Compound  Space group  Functional  Fröhlich polaron binding energy Ep (hole) [meV]  Binding energy Eb of the Frohlich electron polaron [meV]
wurtz-stannite Cu₂MgSiS₄  -  r2SCAN  39  18
Cu₃NbSe₂S₂  Cmm2  r2SCAN  4  5
Ba₃SiO₅ (tribarium silicate)  I4/mcm  r2SCAN  279  291
MgZn₃S₄  P-43m  r2SCAN  57  27
AgInSnS₄  Imma  r2SCAN  38  16
BaSr₃Ti₄O₁₂  I4mm  r2SCAN  253  171
2H-carborundum  -  r2SCAN  69  40
PtS (platinous sulfide)  P4₂/m  r2SCAN  2  2
NdTm3S6  P21/m  r2SCAN  61  57
IrAsP  P21/c  r2SCAN  7  12
4H-zinc monosulfide  -  r2SCAN  48  22
BaCa2MgSi2O8  P-3  r2SCAN  536  144
ceria (ceric oxide)  Fm-3m  r2SCAN  126  245